Formula  Case  Method  Remark  Result
non-crystalline SiO2 with 4.1 surface OH groups per square nanometer  reaction O-[C4H12NSi]* + Hf(OiPr)4 → O-Hf(OiPr)3* + [C4H12NSi]OiPr (Hf(OiPr)4 = tetraisopropoxohafnium) at a full inhibitor layer of bis(dimethylamino)dimethylsilane (bound by SiMe2(NMe2)2 + H* → SiC4H12N* + C2H7N; 2.1 per nm²), less one molecule per cell,, 1.45 nm² cell, gas at 10 Pa  transition-state theory on r2SCAN+rVV10  not checked against measurements; an unconfirmed saddle; crowded by its periodic images; one patch of a glass that a learned potential made; the reference layer relaxed to a lower form; the slab has a lower form; with estimated vibrations  log10(A / s⁻¹) for the reaction from the adsorbed state at 250 °C 11.5; log10 of the forward rate constant from the adsorbed state (s⁻¹) at 250 °C -2.8
amorphous Si3N4 with surface densities of 4.3 NH2 and 4.3 NH per nm²  reaction [C4H10O3Si]H* + MoO2Cl2 → [C4H10O3Si]MoO2Cl* + HCl at a full inhibitor layer of butyltrihydroxysilane (bound by Si(nBu)(OH)3 + NH2* → SiC4H11O3* + NH3; 3.4 per nm²), less one molecule per cell,, 1.16 nm² cell, gas at 10 Pa  transition-state theory on r2SCAN+rVV10  not checked against measurements; its edge-sharing tetrahedra may be unusually reactive; one patch of a glass that a learned potential made; the reference layer relaxed to a lower form; the slab has a lower form; with estimated vibrations  log10(A / s⁻¹) for the reaction from the adsorbed state at 400 °C 13.2; log10 of the forward rate constant from the adsorbed state (s⁻¹) at 400 °C 4.9
non-crystalline HfO2 with 6.7 surface OH groups per square nanometer  reaction MoCl5 → MoCl4* + Cl* at a full inhibitor layer of 3-hexyne (bound by hexyne + H* → C6H11*; 2.5 per nm²), 1.19 nm² cell, gas at 10 Pa  transition-state theory on r2SCAN+rVV10  not checked against measurements; an unconfirmed saddle; includes a rearrangement of the surface; one patch of a glass that a learned potential made; the adsorbed precursor is ionized, so this holds only at about one per cell; with estimated vibrations  log10(A / s⁻¹) for the reaction from the adsorbed state at 400 °C 10.7; log10 of the forward rate constant from the adsorbed state (s⁻¹) at 400 °C 3.8
clean (0001) facet of Ru  reaction [C5H14NSi]* + AlCl3 → Cl* + [C5H14NSi]AlCl2* at a full inhibitor layer of (dimethylamino)trimethylsilane (bound by SiMe3(NMe2) → SiC5H14N* + ½ H2; 1.9 per nm²), 1.57 nm² cell, gas at 10 Pa  transition-state theory on r2SCAN+rVV10  not checked against measurements; from a constrained structure, not a true saddle; with estimated vibrations  log10(A / s⁻¹) for the reaction from the adsorbed state at 250 °C 13.1; log10 of the forward rate constant from the adsorbed state (s⁻¹) at 250 °C -4.4
clean (110) facet of Mo  reaction HfCp(NMe2)3 → Hf(C5H5)(NMe2)2* + NMe2* (HfCp(NMe2)3 = (cyclopentadienyl)tris(dimethylamido)hafnium), 1.12 nm² cell, gas at 10 Pa  transition-state theory on r2SCAN+rVV10  this method missed its lab check on sticking probabilities; crowded by its periodic images; with estimated vibrations  log10(A / s⁻¹) for the reaction from the adsorbed state at 250 °C 12.9; log10 of the forward rate constant from the adsorbed state (s⁻¹) at 250 °C 8.2
non-crystalline Al2O3 with 7.2 surface OH groups per square nanometer  reaction [C2H5O]* + Ru(EtCp)2 → EtCp* + [C2H5O]Ru(EtCp) (Ru(EtCp)2 = bis(ethylcyclopentadienyl)ruthenium) at a full inhibitor layer of ethanol (bound by EtOH + OH* → C2H5O* + H2O; 5.4 per nm²), less one molecule per cell,, 1.11 nm² cell, gas at 10 Pa  transition-state theory on r2SCAN+rVV10  not checked against measurements; a higher saddle may lie on the way; from a constrained structure, not a true saddle; one patch of a glass that a learned potential made; the products lie above the transition state; the slab has a lower form; with estimated vibrations  log10(A / s⁻¹) for the reaction from the adsorbed state at 250 °C 11.9; log10 of the forward rate constant from the adsorbed state (s⁻¹) at 250 °C -29.3
bare TiN(100)  reaction Ru(tmm)(CO)3 → Ru(tmm)(CO)2* + CO* (Ru(tmm)(CO)3 = tricarbonyl(trimethylenemethane)ruthenium) at a full inhibitor layer of ethanethiol (bound by EtSH → C2H5S* + ½ H2; 5.0 per nm²), 1.78 nm² cell, gas at 10 Pa  transition-state theory on r2SCAN+rVV10  not checked against measurements; a higher saddle may lie on the way; from a constrained structure, not a true saddle; its electronic state is in doubt; with estimated vibrations  log10(A / s⁻¹) for the reaction from the adsorbed state at 250 °C 11.3; log10 of the forward rate constant from the adsorbed state (s⁻¹) at 250 °C -5.9
bare Cu(111)  reaction imidazole → N2C3H3* + H* (by N-H scission), 0.88 nm² cell, gas at 10 Pa  transition-state theory on r2SCAN+rVV10  this method missed its lab check on sticking probabilities; with estimated vibrations  log10(A / s⁻¹) for the reaction from the adsorbed state at 250 °C 12.6; log10 of the forward rate constant from the adsorbed state (s⁻¹) at 250 °C 2.7
clean (110) facet of W  reaction [S]* + Mo(C6H6)2 → [S]Mo(C6H6)* + C6H6 at a full inhibitor layer of butanethiol (bound by BuSH → C4H9* + S* + ½ H2; 2.7 per nm²), 1.48 nm² cell, gas at 10 Pa  transition-state theory on r2SCAN+rVV10  not checked against measurements; an unconfirmed saddle; with estimated vibrations  log10(A / s⁻¹) for the reaction from the adsorbed state at 250 °C 11.9; log10 of the forward rate constant from the adsorbed state (s⁻¹) at 250 °C -9.3
non-crystalline TiO2 with 4.1 surface OH groups per square nanometer  reaction O-H* + Ru(EtCp)2 → O-Ru(EtCp)* + EtCpH (Ru(EtCp)2 = bis(ethylcyclopentadienyl)ruthenium) at a full inhibitor layer of butanethiol (bound by BuSH + OH* → C4H9S* + H2O; 2.7 per nm²), 1.46 nm² cell, gas at 10 Pa  transition-state theory on r2SCAN+rVV10  not checked against measurements; an unconfirmed saddle; one patch of a glass that a learned potential made; with estimated vibrations  log10(A / s⁻¹) for the reaction from the adsorbed state at 250 °C 12.7; log10 of the forward rate constant from the adsorbed state (s⁻¹) at 250 °C -10.3
non-crystalline Ta2O5 with 4.7 surface OH groups per square nanometer  reaction O-[C5H13O2Si]* + Ru(EtCp)2 → O-Ru(EtCp)* + [C5H13O2Si]EtCp (Ru(EtCp)2 = bis(ethylcyclopentadienyl)ruthenium) at a full inhibitor layer of trimethoxy(propyl)silane (bound by Si(nPr)(OMe)3 + H* → SiC5H13O2* + CH4O; 1.6 per nm²), 1.27 nm² cell, gas at 10 Pa  transition-state theory on r2SCAN+rVV10  not checked against measurements; a higher saddle may lie on the way; from a constrained structure, not a true saddle; one patch of a glass that a learned potential made; the products lie above the transition state; the slab has a lower form; with estimated vibrations  log10(A / s⁻¹) for the reaction from the adsorbed state at 250 °C 12.9; log10 of the forward rate constant from the adsorbed state (s⁻¹) at 250 °C -29.5